Relaxed structures from a DFT study of an O vacancy near the interface of HfO2/SiO2 on Si(001)

They can include metastable forms and reference structures, such as a clean host or a free molecule. Learned potentials proposed many of the starting structures, and made any amorphous part.

A periodic cell (H8Hf66O259Si244), relaxed in HSE06:
577
Lattice="10.8885 10.8885 0 -10.8885 10.8885 0 1.0762 -0.3654 37.9438" pbc="T T T"
O -2.563 8.106 0.21
O -8.03 13.608 0.154
O 2.857 13.608 0.155
O -2.562 18.995 0.212
Si -1.42 9.259 0.26
Si -6.853 14.731 0.288
Si 4.035 14.73 0.287
Si -1.42 20.148 0.265
Si 1.599 1.722 0.418
Si 2.011 7.048 0.37
Si -6.777 9.386 0.427
Si 4.111 9.385 0.426
Si 1.598 12.61 0.419
Si 2.013 17.938 0.37
Si -3.68 6.966 0.497
Si -3.68 17.856 0.499
Si -1.707 3.568 0.618
Si -3.379 12.677 0.573
Si 7.51 12.679 0.579
Si -1.708 14.456 0.616
Si 0.249 8.142 1.542
Si 0.25 19.03 1.544
Si -8.055 10.938 1.621
Si 2.832 10.937 1.621
Si 3.03 5.456 1.714
Si -5.249 8.187 1.745
Si 5.639 8.188 1.746
Si -2.402 10.898 1.71
Si 8.487 10.898 1.715
Si -5.212 13.662 1.658
Si 5.675 13.663 1.661
Si 3.03 16.344 1.714
Si -2.574 5.38 1.801
Si -2.574 16.268 1.801
Si 0.106 2.756 1.852
Si 0.105 13.645 1.853
Si -1.096 6.79 2.992
Si -9.357 9.529 2.995
Si 1.531 9.529 2.994
Si -3.85 9.566 3.043
Si 7.037 9.566 3.045
Si -6.614 12.262 2.976
Si 4.274 12.262 2.977
Si -1.097 17.677 2.992
Si 1.563 4.154 3.063
Si -6.544 6.795 3.121
Si 4.344 6.796 3.122
Si 1.563 15.043 3.063
Si -1.101 1.287 3.188
Si -3.961 4.104 3.156
Si -1.102 12.175 3.187
Si -3.961 14.991 3.154
Si -2.537 2.703 4.43
Si 0.217 5.484 4.434
Si -7.973 8.186 4.379
Si -2.479 8.16 4.364
Si 2.914 8.186 4.379
Si -5.255 10.911 4.378
Si 5.633 10.911 4.379
Si -7.957 13.624 4.372
Si -2.537 13.591 4.43
Si 2.931 13.624 4.372
Si 0.217 16.372 4.435
Si -2.479 19.048 4.364
Si -5.243 5.463 4.531
Si -10.628 10.831 4.49
Si 0.259 10.831 4.489
Si -5.243 16.351 4.53
Si -1.154 4.088 5.764
Si 4.254 4.078 5.795
Si -3.828 6.832 5.795
Si 1.571 6.841 5.772
Si -6.6 9.539 5.752
Si -1.15 9.493 5.787
Si 4.288 9.539 5.753
Si -3.904 12.248 5.772
Si 6.984 12.248 5.772
Si -9.28 12.256 5.779
Si 1.608 12.256 5.779
Si -1.154 14.975 5.764
Si 4.254 14.966 5.795
Si -3.829 17.72 5.795
Si 1.571 17.73 5.772
Si -1.149 20.381 5.787
Si 0.216 2.725 7.122
Si 2.912 5.469 7.126
Si -5.225 8.188 7.128
Si 5.664 8.188 7.127
Si -2.523 10.882 7.104
Si 8.365 10.882 7.104
Si -5.249 13.614 7.13
Si 0.215 13.613 7.122
Si 5.639 13.615 7.13
Si 2.912 16.358 7.126
Si -2.494 5.445 7.154
Si 0.209 8.155 7.156
Si -7.934 10.903 7.15
Si 2.954 10.903 7.15
Si -2.494 16.333 7.154
Si 0.209 19.043 7.156
Si -1.17 1.359 8.463
Si -3.887 4.079 8.486
Si 1.562 4.112 8.479
Si -6.592 6.807 8.479
Si -1.143 6.804 8.526
Si 4.297 6.807 8.479
Si -9.315 9.527 8.487
Si -3.859 9.544 8.491
Si 1.573 9.527 8.487
Si 7.029 9.544 8.49
Si -1.171 12.248 8.463
Si -6.572 12.265 8.513
Si 4.316 12.265 8.513
Si -3.887 14.968 8.486
Si 1.562 15.001 8.479
Si -1.143 17.692 8.525
Si 2.955 2.782 9.825
Si -5.239 5.444 9.849
Si 5.65 5.444 9.849
Si -7.934 8.179 9.846
Si 2.955 8.179 9.846
Si 0.17 10.866 9.816
Si 11.059 10.866 9.816
Si -2.539 13.594 9.842
Si 8.35 13.593 9.842
Si 2.954 13.671 9.825
Si 0.212 5.439 9.874
Si -2.52 8.175 9.866
Si 8.368 8.175 9.866
Si -5.192 10.91 9.859
Si 5.696 10.91 9.858
Si 0.212 16.328 9.874
Si 1.564 1.376 11.059
Si 1.563 12.266 11.059
Si -1.201 4.082 11.182
Si -3.9 6.815 11.206
Si 1.588 6.819 11.204
Si 6.989 6.815 11.206
Si -6.531 9.532 11.185
Si 4.357 9.532 11.185
Si -1.202 14.972 11.183
Si 1.587 17.708 11.205
Si 4.317 4.104 11.258
Si -1.181 9.537 11.251
Si 9.708 9.537 11.251
Si -3.86 12.246 11.275
Si 7.029 12.245 11.274
Si 4.317 14.993 11.258
Si 0.176 2.652 12.418
Si -7.919 10.972 12.388
Si 2.969 10.973 12.387
Si 0.175 13.541 12.417
Si -2.549 5.461 12.556
Si 2.967 5.516 12.593
Si -5.206 8.179 12.62
Si 0.222 8.172 12.563
Si 5.684 8.18 12.62
Si -5.211 13.618 12.645
Si 5.678 13.617 12.643
Si -2.55 16.351 12.559
Si 2.967 16.405 12.593
Si 0.221 19.061 12.564
Si -2.556 10.848 12.683
Si 8.333 10.848 12.683
Si 1.532 4.043 13.691
Si -9.219 9.603 13.73
Si 1.669 9.604 13.728
Si 1.531 14.932 13.69
Si -1.157 6.815 13.91
Si -6.609 12.202 13.913
Si -1.101 12.21 13.911
Si 4.279 12.204 13.914
Si 9.789 12.21 13.91
Si -1.158 17.705 13.914
Si -6.635 6.922 14.037
Si 4.254 6.924 14.035
Si -3.877 15.013 14.009
Si 7.014 15.011 14.007
Si -3.882 9.478 14.135
Si 7.007 9.479 14.137
Si 0.044 5.178 15.048
Si 0.045 16.068 15.048
Si 0.564 0.185 15.147
Si 2.622 2.52 15.052
Si 0.564 11.074 15.146
Si 2.621 13.41 15.051
Si -2.163 2.966 15.168
Si -7.607 8.78 15.205
Si 3.282 8.78 15.202
Si -5.788 10.403 15.214
Si 5.1 10.404 15.213
Si -2.163 13.857 15.168
Si -5.031 5.767 15.299
Si 5.856 5.77 15.302
Si -2.644 7.844 15.447
Si 8.244 7.846 15.453
O 1.564 1.396 15.584
O -1.05 4.083 15.646
O 1.564 12.285 15.584
O -1.049 14.972 15.646
O -3.823 6.765 15.751
O 7.065 6.766 15.754
H 0.827 5.803 16.136
H 0.829 16.69 16.136
O 3.044 3.329 16.395
O 3.039 14.224 16.392
O 0.324 10.255 16.548
O -2.718 13.09 16.499
O 8.172 13.086 16.499
O 0.324 21.145 16.55
H -5.508 10.83 16.614
H 5.379 10.83 16.614
O 5.123 5.41 16.711
O 2.503 8.666 16.673
O 5.13 16.288 16.708
O 2.502 19.556 16.676
O -1.97 8.1 16.931
O -1.974 18.993 16.939
Si 1.297 9.374 17.52
Si 1.296 20.264 17.523
Si 2.581 3.394 17.942
Si 2.581 14.285 17.941
O -4.419 14.441 17.888
O 6.467 14.424 17.894
O -0.847 5.932 17.987
Si -3.029 13.621 17.994
Si 7.861 13.61 17.996
O -0.848 16.826 17.987
O 1.064 3.998 18.067
Si 5.311 4.653 18.115
O 1.065 14.892 18.073
Si 5.315 15.532 18.113
Si -1.091 7.522 18.177
O 0.347 8.259 18.202
Si -1.094 18.414 18.185
O 0.344 19.152 18.208
O -1.672 3.496 18.475
O -1.67 14.389 18.474
O 3.821 4.218 18.615
Si -0.391 4.509 18.635
O -8.23 12.804 18.563
O 2.659 12.804 18.555
O 3.823 15.106 18.614
Si -0.392 15.404 18.637
O -8.918 10.276 18.686
O 1.97 10.275 18.682
O -3.422 12.409 18.96
O 7.475 12.394 18.961
O -4.942 5.564 19.287
O 5.937 5.57 19.293
Si -8.829 11.664 19.518
Si 2.06 11.664 19.511
O -1.864 7.775 19.609
O -1.862 18.662 19.62
O 0.555 1.275 19.89
O 0.555 12.165 19.879
O -4.231 10.1 19.968
O 6.66 10.089 19.978
O -0.18 4.739 20.208
Si -3.361 11.456 20.248
O -0.186 15.638 20.21
Si 7.529 11.447 20.254
O -1.769 11.161 20.447
O 9.12 11.156 20.462
Si -4.514 5.197 20.806
Si -4.519 16.088 20.811
O -7.964 11.501 20.866
O 2.924 11.504 20.86
Si -0.502 1.044 21.062
O -3.074 4.549 21.103
Si -0.503 11.934 21.05
O -3.079 15.434 21.095
Si -1.694 8.003 21.208
Si -1.695 18.894 21.22
Hf -4.897 8.818 21.289
Hf 5.987 8.812 21.301
O -5.627 15.07 21.446
O 5.27 15.065 21.442
O -4.531 6.674 21.499
O 6.365 6.675 21.504
O -0.541 8.963 21.616
O -3.824 12.119 21.636
O 7.059 12.113 21.638
O -0.534 19.846 21.626
O 3.234 5.784 21.679
O 3.249 16.675 21.676
Hf -1.174 4.482 21.828
Hf -1.184 15.373 21.825
O -0.856 2.429 21.904
O 4.142 8.249 21.884
O -6.734 8.253 21.904
O -0.858 13.32 21.891
O -1.581 6.587 22.044
O -3.045 8.569 22.02
O 7.845 8.574 22.035
O -1.585 17.478 22.061
O 2.836 3.174 22.183
Si 3.871 4.394 22.205
O 1.547 7.73 22.155
O 2.843 14.066 22.181
Si 3.882 15.284 22.203
O 1.559 18.615 22.163
O 0.156 0.296 22.342
O 0.153 11.187 22.331
Si 3.006 7.213 22.379
Si 3.018 18.099 22.387
O -5.466 10.273 22.578
O 5.402 10.275 22.581
Hf -7.765 11.949 22.782
Hf 3.127 11.946 22.775
Hf 0.685 9.253 23.134
Hf 0.698 20.143 23.14
O 0.382 4.837 23.162
O 0.382 15.718 23.15
Hf -3.315 6.644 23.306
O -8.294 9.983 23.288
O 2.582 9.983 23.284
Hf -3.318 17.545 23.327
Hf 6.568 11.75 23.527
Hf -4.315 11.761 23.524
O -6.007 12.845 23.575
O 4.882 12.842 23.574
O 1.576 1.844 23.732
O 1.579 12.733 23.722
O -4.418 5.031 23.839
O -4.427 15.921 23.831
O 3.827 4.626 23.859
O -2.039 4.878 23.942
Hf -0.458 12.461 23.94
O 3.839 15.517 23.856
O -2.041 15.779 23.948
Hf -0.459 1.559 23.959
O 5.869 7.629 24.047
O -2.489 12.901 24.002
O 8.398 12.88 24.006
O 3.336 7.236 24.052
O -5 7.62 24.068
Hf -6.441 9.212 24.129
Hf 4.43 9.218 24.133
O 3.352 18.118 24.057
Hf 1.831 3.853 24.189
Hf 1.838 14.743 24.176
O 0.558 7.836 24.665
O -0.257 10.643 24.728
O 10.638 10.628 24.741
Hf -0.467 16.943 24.735
O 0.573 18.737 24.672
Hf -0.484 6.04 24.754
O -2.159 7.455 24.753
O -2.166 18.349 24.784
O -4.673 10.181 24.896
O 6.209 10.169 24.898
Hf 5.033 5.941 24.996
Hf -3.395 14.524 25.02
Hf 7.492 14.503 25.019
Hf 5.044 16.821 25.005
O -7.182 11.244 25.074
O 3.704 11.237 25.072
O 0.102 3.085 25.266
O 0.112 13.981 25.255
O 1.351 5.5 25.488
O -4.32 12.592 25.528
O 6.565 12.578 25.529
O 1.374 16.393 25.463
Hf -6.36 13.101 25.711
Hf 4.528 13.094 25.708
O 2.705 3.026 25.899
O 2.708 13.921 25.892
O -5.311 14.919 25.935
O 5.583 14.911 25.926
Hf 2.141 7.338 26.02
O -7.18 8.796 26.029
O 3.685 8.798 26.034
Hf 2.16 18.221 26.025
O 6.69 6.291 26.331
O -4.177 6.29 26.383
O 3.74 6.044 26.51
O -2.284 9.827 26.512
O 8.606 9.783 26.524
O 3.762 16.936 26.523
O -1.176 6.002 26.629
O -1.108 16.905 26.609
Hf -2.621 7.644 26.742
Hf 8.297 7.599 26.785
Hf 10.527 10.441 26.798
Hf -0.367 10.485 26.783
Hf -4.074 10.689 26.757
Hf 6.823 10.658 26.757
O 1.453 0.79 26.86
O -2.911 3.753 26.913
O 1.234 9.134 26.879
Hf -7.871 10.49 26.916
Hf 3.005 10.491 26.925
O 1.451 11.69 26.853
O -2.909 14.669 26.916
O 1.285 20.025 26.881
O -0.957 12.395 27.046
O 9.923 12.354 27.051
Hf 0.927 2.729 27.171
Hf 0.934 13.633 27.159
O -6.19 11.804 27.348
O 4.674 11.809 27.352
O 6.502 8.837 27.563
O -4.38 8.854 27.555
Hf -4.341 4.937 27.918
Hf -4.388 15.83 27.901
O -0.909 18.839 28.022
O 1.957 6.953 28.083
O -1.02 7.903 28.069
O 1.965 17.808 28.082
O -0.522 3.925 28.198
O 7.249 12.04 28.186
O -3.625 12.064 28.185
O -0.498 14.833 28.209
O 2.236 3.805 28.323
O 2.248 14.692 28.325
Hf -2.017 13.422 28.391
Hf 8.868 13.395 28.392
Hf 3.361 5.497 28.5
O -5.982 14.584 28.469
O 4.918 14.593 28.477
Hf 3.406 16.36 28.504
O -2.871 17.088 28.547
Hf -1.015 5.854 28.724
O 5.208 6.414 28.847
Hf -0.938 16.771 28.753
O -5.618 6.399 28.86
O -8.112 9.739 28.881
O 2.737 9.747 28.878
O -0.305 10.336 28.861
O 10.626 10.341 28.874
Hf 0.772 8.505 28.977
Hf 0.84 19.411 28.982
Hf -5.292 12.797 29.206
Hf 5.586 12.788 29.203
O 0.917 1.884 29.357
Hf -5.093 8.345 29.389
Hf 5.765 8.351 29.394
O 0.914 12.769 29.356
O -3.593 14.383 29.419
O 7.293 14.36 29.423
O 5.388 10.49 29.64
O -5.465 10.501 29.651
O -7.156 12.411 29.898
O 3.723 12.41 29.905
O 0.116 6.945 30.112
O 0.178 17.836 30.114
Hf 2.354 2.984 30.202
Hf 2.348 13.869 30.206
O -1.625 12.778 30.273
O 9.264 12.76 30.276
O 2.896 5.114 30.383
O -3.487 8.186 30.381
O 7.373 8.232 30.382
O 2.91 16.003 30.382
Hf -7.258 10.381 30.523
Hf 3.594 10.376 30.52
Hf -0.01 11.38 30.576
Hf 10.893 11.384 30.588
O -1.371 4.647 30.766
O -1.352 15.551 30.766
O -6.456 8.492 30.889
O 4.404 8.494 30.894
O 0.873 9.36 30.874
O 0.897 20.255 30.888
O -5.039 13.403 31.247
O 5.847 13.382 31.25
Hf -2.965 14.143 31.409
Hf 7.92 14.132 31.412
O 1.944 0.856 31.602
O 1.927 11.74 31.603
O 1.055 3.692 31.657
O 1.061 14.592 31.662
Si 7.714 8.416 31.947
Si -0.315 4.496 31.967
Si -3.177 8.402 31.952
Si -0.307 15.397 31.976
O 3.501 3.392 32.07
O -3.823 4.922 32.103
Hf 0.259 7.86 32.134
O 3.502 14.278 32.069
O -3.815 15.821 32.103
Hf 0.273 18.761 32.144
O -1.727 7.839 32.234
O -1.716 18.74 32.196
O 2.391 7.216 32.255
O -3.428 9.951 32.314
O 7.471 9.959 32.333
O -1.02 10.989 32.27
O 9.884 10.992 32.284
O 2.404 18.11 32.253
Hf 2.505 5.191 32.461
Si -6.065 13.494 32.516
Si 4.819 13.483 32.516
Hf 2.52 16.084 32.463
O 0.349 5.811 32.614
O -3.08 12.599 32.63
O 7.816 12.598 32.645
O 0.355 16.711 32.622
O -7.671 9.846 32.69
O 3.193 9.842 32.693
O -4.39 7.592 32.764
O 6.51 7.599 32.763
Si -2.486 11.139 32.922
Si 8.417 11.141 32.936
O -6.638 12.011 32.872
O 4.235 12.005 32.877
O 4.733 5.964 32.955
Hf -6.825 7.961 32.955
Hf 4.047 7.959 32.957
Si -8.147 11.366 32.989
Si 2.725 11.363 32.991
O 4.728 16.843 32.955
O -1.109 3.59 33.089
Si -4.513 5.942 33.109
Si 6.379 5.953 33.108
O -1.108 14.486 33.089
O 0.293 8.708 33.931
O -5.463 14.196 33.856
O 5.423 14.186 33.855
O 0.295 19.604 33.938
O 1.924 0.78 34.311
O 1.911 11.67 34.313
O 2.44 5.218 34.421
O 2.443 16.108 34.422
O -3.705 5.847 34.521
O -2.633 10.956 34.545
O -3.703 16.741 34.522
O 8.272 10.958 34.559
Si -0.899 3.435 34.747
Si -0.9 14.324 34.747
O 3.413 7.634 34.815
O 3.423 18.522 34.813
O 0.624 2.877 35.096
O 0.623 13.77 35.098
O 3.486 2.522 35.34
O -1.261 4.904 35.298
O -1.629 7.456 35.259
O -2.09 13.386 35.261
O 3.485 13.405 35.342
O 8.799 13.391 35.272
O -1.264 15.791 35.303
O -1.623 18.344 35.257
Si 2.446 6.469 35.44
Si -0.136 8.134 35.365
Si -5.779 13.673 35.382
Si 5.109 13.667 35.383
Si 2.453 17.36 35.439
Si -0.133 19.025 35.37
Si 1.957 1.942 35.452
Si -2.406 6.056 35.486
O -4.686 12.456 35.52
O 6.204 12.452 35.522
Si 1.953 12.831 35.454
Si -2.406 16.947 35.488
Si -3.075 12.128 35.562
Si 7.817 12.13 35.57
O 0.939 6.988 35.734
O 0.947 17.882 35.733
O -0.088 9.213 36.61
O -5.455 14.673 36.629
O 5.433 14.67 36.628
O -0.086 20.102 36.615
O 1.873 1.245 36.911
O 2.874 5.905 36.903
O 1.87 12.134 36.913
O 2.878 16.795 36.903
O -3.027 5.993 36.984
O -3.028 16.886 36.985
O -2.739 11.677 37.065
O 8.148 11.678 37.074
H -0.155 3.626 37.23
H -5.055 9.594 37.16
H 5.833 9.593 37.16
H -0.155 14.515 37.23
O -6.787 7.892 37.899
O 4.102 7.891 37.898
